First-principles data

## tungsten trioxide (WO3) in Pbcm, +0.75% [100] uniaxial strain
DFT-HSE06 results
computed band gap: 2.62 eV
experiment: unstrained WO3 (phase not stated): band gap = 2.7 eV (indirect, approximate)

## lanthanum scandium tantalum oxide LaScTa2O8 in C2, under biaxial strain of -3% in the (100) plane
TASK results
computed band gap: 4.80 eV

## magnesium cadmium zinc sulfide Mg2CdZnS4 in Cm
DFT-r2SCAN results
static dielectric constant: 7.5

## Mg2Pb2SnS5 in R3m, +2.4% uniaxial strain along [0001]
MACE-MPA-0 (machine-learned potential) results
lowest optical phonon at the zone centre (negative if imaginary): 28.73 cm⁻¹

## sodium lithium silver carbide Na2LiAg3C6 in R32, +1.5% [11-20] uniaxial strain
DFT-PBEsol results
energy relative to the unstrained cell: 0.159 meV/atom
uniaxial stress, positive in tension: 0.181 GPa

## half-Heusler HfCoBi in F-43m
DFT-HSE06 results
computed band gap: 1.23 eV

## scandium gallium silicide Sc4Ga5Si3 in Cm
HISS results
computed band gap: 0.00 eV

## alpha′-Ag3In, -0.5% [111] uniaxial strain
HISS results
remark: doubtful: the k-mesh, or the interpolation on it, may be too coarse
lowest optical phonon at the zone centre (negative if imaginary): 95.44 cm⁻¹

## TaIr3Al2 intermetallic in P4/mmm
optPBE-vdW results
formation energy: -0.88 eV per atom

## Cs2RbTlCl4 in I4/mmm, +2% uniaxial strain along [001]
DFT-HSE06 results
mean transverse strain: -0.291 %

## RuIn3 intermetallic in P4_2/mnm, under +2.4% shear between [001] and [110]
DFT-HSE06 results
computed smallest direct gap: 1.082 eV

## As1 Ga1 O3 in R3m
DFT-HSE06 results
electron effective mass: 0.36 electron masses